formula  space group  functional  result
Cd3HgTe4  P3m1  optB86b-vdW  calculated gap between filled and empty levels 0.093 eV
TeAsCl  P3m1  DFT-LDA  hole mass (harmonic mean over directions) 0.753 m_e